HSE06 hybrid DFT predicts that TiNbNi2Al4 (No. 25) has an electronic density of states near the Fermi level (within about 0.2 eV) of 0.372 states/eV per atom. rSCAN predicts that Mo2Ga2C (No. 194) has an electronic density of states near the Fermi level (within about 0.2 eV) of 0.397 states/eV per atom. r2SCAN+SOC predicts that Ta2Mo5 (No. 139) has an electronic density of states near the Fermi level (within about 0.2 eV) of 0.476 states/eV per atom. vdW-DF3-opt2 predicts that NbS (niobium(II) sulfide) (No. 109) has an electronic density of states near the Fermi level (within about 0.2 eV) of 0.581 states/eV per atom and a Fermi velocity averaged over the Fermi surface of 4.497 10⁵ m/s. TM gives Hf3Pt (No. 223) (constrained to the Ti3Pt lattice) an electronic density of states near the Fermi level (within about 0.2 eV) of 0.897 states/eV per atom. HSE06 hybrid DFT gives Nb6NiBi2 (No. 189) (constrained to the Mn6NiBi2 lattice) an electronic density of states near the Fermi level (within about 0.2 eV) of 0.593 states/eV per atom. PBEsol+D3(BJ) predicts that Cu4InAl (No. 12) has an electronic density of states near the Fermi level (within about 0.2 eV) of 0.220 states/eV per atom. rev-vdW-DF2 predicts that As2Ga2S3Te3 (No. 160) (under biaxial strain of -1% in the (0001) plane) (remark: doubtful: the average over energy may be far from the value at the Fermi level itself, and can even change the other way) has an electronic density of states near the Fermi level (within about 0.2 eV) of 0.222 states/eV per atom. WC gives Nb4CrMoB4 (No. 83) an electronic density of states near the Fermi level (within about 0.2 eV) of 0.341 states/eV per atom. r2SCAN meta-GGA predicts that Nb3SnC (Cmcm) (+2% biaxial strain in the (100) plane) (remark: doubtful) has an electronic density of states near the Fermi level (within about 0.2 eV) of 0.667 states/eV per atom and a ΔE vs. the undeformed cell of 7.872 meV atom⁻¹. HSE06 hybrid DFT gives Ca2Ir4InGe3 (No. 115) (-1.2% [001] uniaxial strain) an electronic density of states near the Fermi level (within about 0.2 eV) of 0.330 states/eV per atom, a ΔE vs. the undeformed cell of 0.478 meV atom⁻¹ and a uniaxial stress (tension positive) of -1.115 GPa. DFT-LDA gives BaBiO3 (Pm-3m) (at 4 GPa) an electronic density of states near the Fermi level (within about 0.2 eV) of 0.151 states/eV per atom.